{"compound": "low-density amorphous InGaZnO₄ (5.24 g/cm³)", "system": "O atom (of a hydroxyl; neighbours Zn at 1.91 Å (which has 3 O), Zn at 1.95 Å (4 O); H at 0.968 Å; 0.97 Å from the defect) at interstitial H (charge +1; as a hydroxyl; nearest metals Zn at 2.5 Å, Zn at 2.6 Å, Ga at 3.3 Å, Zn at 3.4 Å and In at 3.4 Å), 1 eV broadening, energies calibrated against the measured ZnO peak", "method": "r²SCAN with a full core hole", "remark": "such values missed their lab check; a learned potential made the glass; includes a lasting rearrangement of the glass", "O K-edge absorption threshold (taken at a cross-section of 0.25 Mb) [eV]": 533.33, "centre of gravity of the oxygen K-edge X-ray absorption spectrum over 528–548 eV [eV]": 539.28, "O K-edge XAS peak position (1st of 2 peaks) [eV]": 536.3, "energy of the 2nd of 2 maxima in the oxygen K-edge X-ray absorption spectrum [eV]": 540.9}